Simulation summary

Task: estimate the r2SCAN result for BaSnF₆ (R3̄, #148).
Answer: shear modulus 26 GPa and Young's modulus 66 GPa

Task: estimate the r2SCAN result for Ti₆GaC₅Sb (P3m1, #156).
Answer: mean surface energy of the equilibrium shape 0.91 J/m², share of the equilibrium shape on its main form of face 63 %, flatness of the equilibrium shape 3.45, elongation of the equilibrium shape 1, sphericity of the equilibrium shape 0.68 and formation energy of a 5 nm particle -0.719 eV per atom

Task: estimate the r2SCAN result for BeHfO₃ (Pnma, #62).
Answer: density 9.02 g/cm³, energy above competing phases 262 meV/atom and cohesive energy 6.95 eV/atom

Q: What does r2SCAN give for the (201) surface of WNiB (C2/m) (no spin)?
A: The work function is 5.14 eV.

Q: What does r2SCAN give for AgNbO3 (R-3)?
A: The mean surface energy of the equilibrium shape is 0.58 J/m², the share of the equilibrium shape on its main form of face is 40 %, the flatness of the equilibrium shape is 1.63, the elongation of the equilibrium shape is 1, the sphericity of the equilibrium shape is 0.91 and the formation energy of a 5 nm particle is -2.019 eV per atom.

Task: estimate the HSE06 result for Lu₈O₁₁ (P1, #1).
Answer: computed least direct gap 1.60 eV

Q: What does HSE06 give for CsBiMgTeO₆ (P312, #149)?
A: The computed least direct gap is 4.18 eV.

Task: estimate the r2SCAN+rVV10 result for HgZn₃Te₄ (Pm, #6).
Answer: shear modulus 21 GPa and Young's modulus 55 GPa